First-principles data

[DD-PBE0 on HSE06 geometries] monoclinic hafnium dioxide (P21/c), O-site C adjacent to O-site S, charge -1, spin 1/2, on the O site with 4 Hf at a mean 2.20 Å and the O site with 3 Hf at a mean 2.08 Å, about C1 symmetry, nucleus: S with 4 Hf at 2.37 to 3.02 Å, 1 C at 2.39 Å and 1 O at 2.70 Å, part of the defect, 2.39 Å from the atom with the most spin (remark: this charge is never the stable one): Voronoi atomic spin population ρ = 0.211 electrons